Simulation summary

monoclinic Cu2 Ge1 Hg1 Se3 Te1 [#8], substitutional antimony on the germanium site, 1/4 substitution
functional: DFT (r2SCAN)
average DOS within approximately ±0.4 eV of the Fermi level: 0.162 states/eV per atom

monoclinic Co1 Cu2 O5 Si1 [#12]
functional: DFT (PBEsol)
remark: doubtful: the moment doesn't fit the electron count, so bands are partly filled on this k-mesh
average DOS within approximately ±0.4 eV of the Fermi level: 0.485 states/eV per atom
spin polarization near EF: -43.31 %
largest single-site spin moment (m_max): 2.534 μB

MgPd3P [P-1]
functional: optPBE-vdW
average DOS within approximately ±0.4 eV of the Fermi level: 0.419 states/eV per atom

triclinic titanium niobium vanadium nitride (TiNb₂V₃N₆) [#1], neutral nitrogen-site vacancy (site 4 of 6), 36-atom simulation cell
functional: DFT (PBEsol)
average DOS within approximately ±0.4 eV of the Fermi level: 0.593 states/eV per atom

orthorhombic intermetallic Ti₇WCu₈ [#38], neutral titanium-site vacancy (site 2 of 5), 32-atom simulation cell
functional: DFT (PBEsol)
average DOS within approximately ±0.4 eV of the Fermi level: 0.785 states/eV per atom

tetragonal intermetallic Co₃Pd [#123], neutral palladium-site vacancy, 32-atom simulation cell
functional: r2SCAN+rVV10
average DOS within approximately ±0.4 eV of the Fermi level: 0.801 states/eV per atom
spin polarization near EF: -66.01 %
total spin magnetic moment of the cell: 48.22 μB
largest single-site spin moment (m_max): 2.095 μB

InCuGa2O4 [P-1], S substituting for O (site 2 of 4), 1 in 16
functional: DFT (r2SCAN)
average DOS within approximately ±0.4 eV of the Fermi level: 0.078 states/eV per atom

TiTa2V3C3 [P3m1], Fe substituting for V (site 1 of 3), 1 in 12
functional: rMS-RPBEl
average DOS within approximately ±0.4 eV of the Fermi level: 0.568 states/eV per atom

rhombohedral intermetallic Ti₄Ru₃ [#148]
functional: DFT (r2SCAN)
remark: doubtful: the average over energy may be far from the value at the Fermi level itself, and can even change the other way
average DOS within approximately ±0.4 eV of the Fermi level: 0.654 states/eV per atom

rhombohedral titanium nickel silicide (TiNi₃Si₈) [#166]
functional: DFT (PBEsol)
average DOS within approximately ±0.4 eV of the Fermi level: 0.395 states/eV per atom
Voigt–Reuss–Hill shear modulus: 56.09 GPa
Young's modulus E in the Hill approximation: 149.0 GPa
elastic stiffness coefficient c11: 223.8 GPa
elastic stiffness coefficient c12: 128.7 GPa
elastic stiffness coefficient c13: 88.26 GPa

orthorhombic intermetallic Sc₆Ir₅ [#71]
functional: DFT (PBEsol)
average DOS within approximately ±0.4 eV of the Fermi level: 0.418 states/eV per atom
Voigt–Reuss–Hill shear modulus: 65.83 GPa
Young's modulus E in the Hill approximation: 172.5 GPa
Voigt-Reuss-Hill Poisson ratio ν_VRH: 0.310
aggregate compressional wave velocity VP: 4.740 km s⁻¹
transverse sound velocity vt of the polycrystalline aggregate: 2.486 km s⁻¹

trigonal intermetallic Y₃PdIn₅ [#157], neutral indium-site vacancy (12-fold site), 27-atom simulation cell
functional: DFT (r2SCAN)
average DOS within approximately ±0.4 eV of the Fermi level: 0.367 states/eV per atom

cubic La4 Po1 Te3 [#221]
functional: hybrid DFT (HSE06)
average DOS within approximately ±0.4 eV of the Fermi level: 0.548 states/eV per atom

tetragonal lanthanum aluminum oxide (La₃Al₂O₇) [#139], substitutional indium on the aluminum site, 1/8 substitution
functional: hybrid DFT (HSE06)
average DOS within approximately ±0.4 eV of the Fermi level: 0.058 states/eV per atom

rhombohedral intermetallic MgSc₂Au₄Al [#166], substitutional tin on the magnesium site, 1/4 substitution
functional: WC
average DOS within approximately ±0.4 eV of the Fermi level: 0.442 states/eV per atom

tetragonal Cu2 Ga1 Hf2 In1 Pd2 [#115], neutral hafnium on the copper site, 32-atom simulation cell
functional: DFT (r2SCAN)
average DOS within approximately ±0.4 eV of the Fermi level: 0.377 states/eV per atom

tetragonal intermetallic Ti₅In₂Sn [#139], neutral tin-site vacancy, 40-atom simulation cell
functional: DFT (LDA)
average DOS within approximately ±0.4 eV of the Fermi level: 1.144 states/eV per atom

cubic intermetallic LaScZn₄ [#216], substitutional yttrium on the scandium site, 1/4 substitution
functional: vdW-DF2
average DOS within approximately ±0.4 eV of the Fermi level: 0.681 states/eV per atom

Ba2NiGe [R3m]
functional: optPBE-vdW
average DOS within approximately ±0.4 eV of the Fermi level: 0.871 states/eV per atom

cubic ordered V₃Sn₀.₅Ge₀.₅ [#200], substitutional silicon on the germanium site, 1/4 substitution
functional: r2SCAN+D3(BJ)
average DOS within approximately ±0.4 eV of the Fermi level: 1.206 states/eV per atom

tetragonal intermetallic Mn₃CoNi₄Al₈ [#139]
functional: DFT (PBEsol)
average DOS within approximately ±0.4 eV of the Fermi level: 0.577 states/eV per atom
spin polarization near EF: -24.49 %
largest single-site spin moment (m_max): 1.742 μB
magnetocrystalline anisotropy energy (positive for an easy axis): 0.053 meV atom⁻¹
MAE density (easy axis if positive): 0.719 MJ/m³
orbital moment of the most magnetic element: 0.027 μB

ScHf5C6 [C2/m], V substituting for Hf (site 1 of 3), 1 in 20
functional: HSE12s
average DOS within approximately ±0.4 eV of the Fermi level: 0.172 states/eV per atom

monoclinic intermetallic Ta₃W₃Mo [#8], substitutional niobium on the tungsten site (site 1 of 3), 1/12 substitution
functional: DFT (r2SCAN)
average DOS within approximately ±0.4 eV of the Fermi level: 0.667 states/eV per atom

NbIr [P4/mmm], Ag substituting for Ir, 1 in 16
functional: hybrid DFT (HSE06)
average DOS within approximately ±0.4 eV of the Fermi level: 0.578 states/eV per atom